DFT results

| Compound | Symmetry | Case | Functional | Theoretical band gap [eV] |
|---|---|---|---|---|
| AlTiCN | R3m | on the lattice of AlZrCN | HSE06 | 1.0 |